First-principles data

(011) face of the Pbcn phase of HfO₂, water chemical potential of -1.5 eV referenced to the isolated H2O molecule at 0 K, most stable termination found / r²SCAN+rVV10 (remark: this method missed its lab check) / γ: 1.76 J m⁻²
(100) surface of body-centred tetragonal (P42/mnm) ZnO, water chemical potential of -1.5 eV referenced to the isolated H2O molecule at 0 K, most stable termination found / r²SCAN+rVV10 (remark: not checked against measurements) / γ: 0.92 J m⁻² / water surface coverage: 0 H2O per nm²